Simulation summary

Within r2SCAN+rVV10, CoV2S6 (C2/m) (300 K) is found to have a frequency at which the normalised accumulated lattice thermal conductivity reaches 50% of 71 cm⁻¹ and a frequency at which the normalised accumulated lattice thermal conductivity reaches 90% of 191 cm⁻¹.
GaAlO3 (R32) (300 K) was studied in r2SCAN, where its frequency at which the normalised accumulated lattice thermal conductivity reaches 50% equals 94 cm⁻¹ and its frequency at which the normalised accumulated lattice thermal conductivity reaches 90% equals 265 cm⁻¹.
ScCrN2 (R-3m) (300 K) was studied in r2SCAN, where its frequency at which the normalised accumulated lattice thermal conductivity reaches 50% equals 150 cm⁻¹ and its frequency at which the normalised accumulated lattice thermal conductivity reaches 90% equals 319 cm⁻¹.
Within r2SCAN, double perovskite NaLa2RuO6 (300 K) is found to have a frequency at which the normalised accumulated lattice thermal conductivity reaches 50% of 47 cm⁻¹ and a frequency at which the normalised accumulated lattice thermal conductivity reaches 90% of 120 cm⁻¹.
Within r2SCAN, LaScGe2O7 (C2) (600 K) is found to have a frequency at which the normalised accumulated lattice thermal conductivity reaches 50% of 64 cm⁻¹ and a frequency at which the normalised accumulated lattice thermal conductivity reaches 90% of 320 cm⁻¹.
Within r2SCAN+U, CoV3O8 (P1) (300 K) is found to have a frequency at which the normalised accumulated lattice thermal conductivity reaches 50% of 67 cm⁻¹ and a frequency at which the normalised accumulated lattice thermal conductivity reaches 90% of 215 cm⁻¹.
YAgTe2O8 (I-4) (300 K) was studied in r2SCAN, where its frequency at which the normalised accumulated lattice thermal conductivity reaches 50% equals 50 cm⁻¹ and its frequency at which the normalised accumulated lattice thermal conductivity reaches 90% equals 206 cm⁻¹.
AgAlTeSe (I2_12_12_1) (300 K) was studied in r2SCAN+rVV10, where its frequency at which the normalised accumulated lattice thermal conductivity reaches 50% equals 31 cm⁻¹ and its frequency at which the normalised accumulated lattice thermal conductivity reaches 90% equals 121 cm⁻¹.
βII-Li2MnSiO4 (600 K) was studied in r2SCAN+U, where its frequency at which the normalised accumulated lattice thermal conductivity reaches 50% equals 71 cm⁻¹ and its frequency at which the normalised accumulated lattice thermal conductivity reaches 90% equals 204 cm⁻¹.
BaCaTe4 (P4/nbm) (300 K) was studied in r2SCAN+rVV10, where its frequency at which the normalised accumulated lattice thermal conductivity reaches 50% equals 34 cm⁻¹ and its frequency at which the normalised accumulated lattice thermal conductivity reaches 90% equals 76 cm⁻¹.
Within r2SCAN, Tb2O(SeO3)2 (P4_2/ncm) (600 K) is found to have a frequency at which the normalised accumulated lattice thermal conductivity reaches 50% of 50 cm⁻¹ and a frequency at which the normalised accumulated lattice thermal conductivity reaches 90% of 457 cm⁻¹.
Ca2PdO4 (Pbam) (600 K) was studied in r2SCAN, where its frequency at which the normalised accumulated lattice thermal conductivity reaches 50% equals 100 cm⁻¹ and its frequency at which the normalised accumulated lattice thermal conductivity reaches 90% equals 303 cm⁻¹.
YIn(AsO4)2 (I-4m2) (at 300 K) was studied in r2SCAN, where its frequency at which the normalised accumulated lattice thermal conductivity reaches 50% equals 72 cm⁻¹ and its frequency at which the normalised accumulated lattice thermal conductivity reaches 90% equals 192 cm⁻¹.
HgCd3Te4 (I-42m) (300 K) was studied in r2SCAN+rVV10, where its frequency at which the normalised accumulated lattice thermal conductivity reaches 50% equals 18 cm⁻¹ and its frequency at which the normalised accumulated lattice thermal conductivity reaches 90% equals 73 cm⁻¹.
RbNdW2O8 (C2/c) (300 K) was studied in r2SCAN, where its frequency at which the normalised accumulated lattice thermal conductivity reaches 50% equals 50 cm⁻¹ and its frequency at which the normalised accumulated lattice thermal conductivity reaches 90% equals 283 cm⁻¹.
Within r2SCAN, MgZnGe2O6 (C2/c) (at 300 K) is found to have a frequency at which the normalised accumulated lattice thermal conductivity reaches 50% of 65 cm⁻¹ and a frequency at which the normalised accumulated lattice thermal conductivity reaches 90% of 234 cm⁻¹.
LiLa2NbO6 (P2_1/c) (300 K) was studied in r2SCAN, where its frequency at which the normalised accumulated lattice thermal conductivity reaches 50% equals 50 cm⁻¹ and its frequency at which the normalised accumulated lattice thermal conductivity reaches 90% equals 257 cm⁻¹.
BaCuF5 (Immm) (300 K) was studied in r2SCAN, where its frequency at which the normalised accumulated lattice thermal conductivity reaches 50% equals 63 cm⁻¹ and its frequency at which the normalised accumulated lattice thermal conductivity reaches 90% equals 252 cm⁻¹.
Within r2SCAN+rVV10, ThCl4 (I41/a) (at 600 K) is found to have a frequency at which the normalised accumulated lattice thermal conductivity reaches 50% of 29 cm⁻¹ and a frequency at which the normalised accumulated lattice thermal conductivity reaches 90% of 82 cm⁻¹.
Within r2SCAN, dolomite-type SrSn(BO3)2 (R-3) (at 600 K) is found to have a frequency at which the normalised accumulated lattice thermal conductivity reaches 50% of 67 cm⁻¹ and a frequency at which the normalised accumulated lattice thermal conductivity reaches 90% of 172 cm⁻¹.
Within r2SCAN+rVV10, Dy(OH)2Cl (P21/m) (at 300 K) is found to have a frequency at which the normalised accumulated lattice thermal conductivity reaches 50% of 54 cm⁻¹ and a frequency at which the normalised accumulated lattice thermal conductivity reaches 90% of 153 cm⁻¹.
Within r2SCAN+U, Na2CoGeO4 (Pmn2_1) (300 K) is found to have a frequency at which the normalised accumulated lattice thermal conductivity reaches 50% of 59 cm⁻¹ and a frequency at which the normalised accumulated lattice thermal conductivity reaches 90% of 158 cm⁻¹.
Within r2SCAN, SrAc2H4S2 (I4/mmm) (300 K) is found to have a frequency at which the normalised accumulated lattice thermal conductivity reaches 50% of 58 cm⁻¹ and a frequency at which the normalised accumulated lattice thermal conductivity reaches 90% of 111 cm⁻¹.
Within r2SCAN, Ag2FeGeS4 (I-4) (300 K) is found to have a frequency at which the normalised accumulated lattice thermal conductivity reaches 50% of 28 cm⁻¹ and a frequency at which the normalised accumulated lattice thermal conductivity reaches 90% of 116 cm⁻¹.